Co at the symmetric Σ11 (113)[1$\bar{1}$0] tilt GB in face-centered cubic Ir, segregant areal density 1.17 nm^-2 / r2SCAN (remark: this method missed its lab check) / impurity segregation energy at its preferred segregation site, relative to its preferred site in bulk iridium (negative if bound) -0.12 eV